Simulation summary

DFT (PBE) predicts that the Te$_{\mathrm{Se}}^{×}$ defect in ordered ZnSe$_{0.5}$Te$_{0.5}$ (P$\bar{4}$m2) (vs. pure elements, 32 atoms/cell) (remark: doubtful: it includes the strain energy of another functional's geometry) has a formation energy of 0.7 eV.
DFT (LDA) predicts that the V$_{\mathrm{S}}^{×}$ defect (site 3 of 3) in ordered Cd$_{0.5}$Zn$_{0.5}$S$_{0.75}$Se$_{0.25}$ (Pm) (vs. pure elements, 32 atoms/cell) (remark: doubtful: it includes the strain energy of another functional's geometry) has a formation energy of 2.9 eV.
DFT (PBEsol) gives the P$_{\mathrm{i}}^{×}$ defect in Al$_{3}$PAs$_{2}$ (Imm2) (vs. pure elements, 54 atoms/cell) (remark: doubtful) a formation energy of 3.0 eV.
DFT (r2SCAN) gives a neutral C-on-N antisite (site 2 of 2) in Zr4CN3 (C2/m) (32-atom cell, from the pure elements) a formation energy of 2.2 eV.
PET-OMat-S+D3(BJ) (machine-learned potential) predicts that the V$_{\mathrm{As}}^{×}$ defect (next to 2 Ga and 2 In) in ordered In$_{0.25}$Ga$_{0.75}$As (Amm2) (vs. pure elements, 32 atoms/cell) has a formation energy of 1.8 eV.
rev-vdW-DF2 predicts that a neutral Se vacancy (site 1 of 4) in MoSeTe (P3m1) (36-atom cell, from the pure elements) has a formation energy of 3.2 eV.
DFT (PBEsol) predicts that the V$_{\mathrm{Ge}}^{×}$ defect in GeSi$_{2}$ (C2/m) (Si-rich case, periodic cell with 36 atoms) (remark: doubtful) has a formation energy of 3.3 eV.
PW91 gives the V$_{\mathrm{O}}^{×}$ defect (next to 1 Ti) in tetragonal lead(II) titanate (vs. pure elements, 30 atoms/cell) (remark: doubtful: it includes the strain energy of another functional's geometry) a formation energy of 4.8 eV.
PBE+D3(BJ) predicts that a neutral Se vacancy (site 2 of 5) in Ga8Se5S3 (Cm) (32-atom cell, from the pure elements) has a formation energy of 2.7 eV.
DFT (PBE) predicts that the V$_{\mathrm{Li}}^{×}$ defect (site 1 of 5) in Li$_{5}$PCl$_{2}$ (P2/m) (vs. pure elements, 32 atoms/cell) has a formation energy of 1.9 eV.
PET-OMat-S+D3(BJ) (machine-learned potential) gives the Te$_{\mathrm{Sb}}^{×}$ defect (3-fold site) in Bi$_{2}$SbTe$_{3}$ (P3m1) (vs. pure elements, 36 atoms/cell) a formation energy of -0.2 eV.
PBE+D3(BJ) predicts that a neutral Ge vacancy in GeO2 (Pa-3) (24-atom cell, O-rich) (remark: doubtful: it includes the strain energy of another functional's geometry) has a formation energy of 5.3 eV.
DFT (LDA) gives the V$_{\mathrm{Se}}^{×}$ defect in ordered Ta$_{0.5}$Nb$_{0.5}$SSe (P$\bar{6}$m2) (vs. pure elements, 24 atoms/cell) (remark: doubtful: it includes the strain energy of another functional's geometry) a formation energy of 2.7 eV.
SCAN gives the Nb$_{\mathrm{Si}}^{×}$ defect (site 2 of 2) in ordered Nb$_{0.5}$Ta$_{0.5}$TiSi$_{2}$ (Pmmm) (vs. pure elements, 32 atoms/cell) (remark: doubtful: it includes the strain energy of another functional's geometry) a formation energy of 1.1 eV.
PBE+D3(BJ) gives the H$_{\mathrm{i}}^{×}$ defect in In$_{6}$P$_{5}$As (C222) (vs. pure elements, 24 atoms/cell) (remark: doubtful: it includes the strain energy of another functional's geometry) a formation energy of 1.6 eV.
PBE+D3 predicts that the H$_{\mathrm{i}}^{×}$ defect in ordered InGa$_{0.5}$Al$_{0.5}$O$_{3}$ (R3) (vs. pure elements, 40 atoms/cell) (remark: doubtful: it includes the strain energy of another functional's geometry) has a formation energy of 1.2 eV.
DFT (r2SCAN) predicts that the V$_{\mathrm{O}}^{×}$ defect in disilicon dinitride oxide (Cmc2$_{1}$) (vs. pure elements, 30 atoms/cell) (remark: doubtful: it includes the strain energy of another functional's geometry) has a formation energy of 6.1 eV.
DFT (PBE) predicts that the F$_{\mathrm{i}}^{×}$ defect in ordered Ge$_{0.75}$Si$_{0.25}$O$_{2}$ (P2) (vs. pure elements, 24 atoms/cell) has a formation energy of 3.8 eV.
DFT (PBE) gives the Li$_{\mathrm{Ge}}^{×}$ defect in ordered LiAg$_{2}$Sn$_{0.5}$Ge$_{0.5}$ (R$\bar{3}$m) (vs. pure elements, 32 atoms/cell) (remark: doubtful: it includes the strain energy of another functional's geometry) a formation energy of -0.4 eV.
DFT (PBE) gives the V$_{\mathrm{Fe}}^{×}$ defect in elemental iron (I4/mmm) (vs. pure elements, 32 atoms/cell) a formation energy of 2.1 eV. When Fe (Im-3m) is measured, the vacancy formation energy is 154 kJ/mol, or 1.6 eV.
PET-OMat-S+D3(BJ) (machine-learned potential) predicts that the V$_{\mathrm{S}}^{×}$ defect (site 2 of 3) in TiSnS$_{3}$Se (P3m1) (referenced to the elemental phases, 24 atoms per supercell, biaxial ε$_{∥}$ = +1.6% in (0001)) has a formation energy of 2.8 eV.
DFT (r2SCAN) gives a neutral Se interstitial in WSe2 (P63/mmc) (under -1.2% of biaxial strain in the (0001) plane, 24-atom cell, W-rich) (remark: doubtful: it includes the strain energy of another functional's geometry) a formation energy of 6.3 eV.
PET-MAD-S 1.6 (machine-learned potential) predicts that the H$_{\mathrm{i}}^{×}$ defect in ordered Si$_{0.5}$Sn$_{0.5}$ (P1) (Si-rich case, periodic cell with 32 atoms) has a formation energy of 1.2 eV.
DFT (r2SCAN) predicts that the V$_{\mathrm{Ni}}^{×}$ defect (site 1 of 3) in Ti$_{4}$IrNi$_{3}$Si$_{4}$ (Pm) (vs. pure elements, 24 atoms/cell) has a formation energy of 2.6 eV.
DFT (LDA) predicts that the V$_{\mathrm{O}}^{×}$ defect in rhombohedral cadmium metastannate (vs. pure elements, 30 atoms/cell) (remark: doubtful: it includes the strain energy of another functional's geometry) has a formation energy of 4.1 eV.
DFT (PBEsol) predicts that the Se$_{\mathrm{S}}^{×}$ defect in ordered CdSe$_{0.75}$S$_{0.25}$ (Pm$\bar{3}$m) (vs. pure elements, 32 atoms/cell) (remark: doubtful: it includes the strain energy of another functional's geometry) has a formation energy of 0.0 eV.
PET-MAD-S 1.6 (machine-learned potential) gives the V$_{\mathrm{P}}^{×}$ defect in CaAg$_{2}$P$_{2}$ (I4/mmm) (vs. pure elements, 25 atoms/cell) a formation energy of 0.6 eV.
DFT (r2SCAN) gives a neutral Na-on-Sb antisite in NaSb2 (Fd-3m) (48-atom cell, Sb-rich) (remark: doubtful: the cell's symmetry or starting geometry may have kept it from a lower structure) a formation energy of -0.1 eV.
PET-MAD-S 1.6 (machine-learned potential) predicts that the V$_{\mathrm{In}}^{×}$ defect in CuAgIn$_{2}$S$_{4}$ (P$\bar{4}$m2) (vs. pure elements, 32 atoms/cell) has a formation energy of 3.7 eV.
LAK predicts that the Vac$_{\mathrm{V}}^{×}$ defect in Cs$_{2}$SrV$_{4}$O$_{12}$ (P4/mmm) (vs. pure elements, 38 atoms/cell) (remark: doubtful: it includes the strain energy of another functional's geometry) has a formation energy of 11.4 eV.
optB88-vdW predicts that the Sc$_{\mathrm{Y}}^{×}$ defect (site 1 of 2) in Y$_{3}$Sc$_{5}$N$_{8}$ (Pmm2) (vs. pure elements, 32 atoms/cell) (remark: doubtful: it includes the strain energy of another functional's geometry) has a formation energy of -0.7 eV.
DFT (PBE) predicts that the V$_{\mathrm{Cu}}^{×}$ defect (site 4 of 4) in InCu$_{7}$O$_{4}$ (P2/m) (vs. pure elements, 24 atoms/cell) has a formation energy of 0.0 eV.